GGA-PBEsol gives Be2Si2As3P in Pm, no. 6 a compression modulus of 82 GPa. SevenNet-0 (machine-learned potential) predicts that Y6GeTe3Se2 in C2/m, no. 12 has a compression modulus of 66 GPa. SevenNet-l3i5 (machine-learned potential) gives Sr3Zn6Al3SiGe2 in C2, no. 5 a compression modulus of 54 GPa. PET-OMAD-S (machine-learned potential) predicts that Mg15Rh3CuHg2 in C2/m, no. 12 has a compression modulus of 55 GPa. SevenNet-0 (machine-learned potential) predicts that CoNi2Ga3 in P4/mmm, no. 123 has a compression modulus of 158 GPa. PET-OMat-S (machine-learned potential) predicts that Mg3Sc4Rh in P4/mmm, no. 123 has a compression modulus of 56 GPa. GGA-PBEsol gives ZrTiAg in I4mm, no. 107 a compression modulus of 118 GPa. MACE-MPA-0+D3(BJ) (machine-learned potential) gives In8SeS7 in R3m, no. 160 a compression modulus of 37 GPa. PET-OMat-S (machine-learned potential) gives Ag2CuAl2 in R-3m, no. 166 a compression modulus of 95 GPa. GGA-PBEsol predicts that Cu2Al2SSe3 in C2 has a compression modulus of 78 GPa. r²SCAN gives Ca4Zn3Cu3Al2 in Pm, no. 6 a compression modulus of 62 GPa. GGA-PBEsol gives IrPd2Te6 in P-31m, no. 162 a compression modulus of 68 GPa.